Q: What does rev-vdW-DF2 give for the band of the Ge-Si stretch of SiH3 bonded to Ge (2 modes per cell) at the reacting site after the step Si2H6(g) → SiH3* + SiH3* (at neighbouring atoms of two dimers in one row (bare Ge and bare Ge)) on (001) face of silicon (2×1 structure, rest of the surface covered with H) (2.4 nm² per periodic cell) (remark: the product may have lower forms)?
A: The harmonic wavenumber (intensity-weighted mean) is 335 cm-1.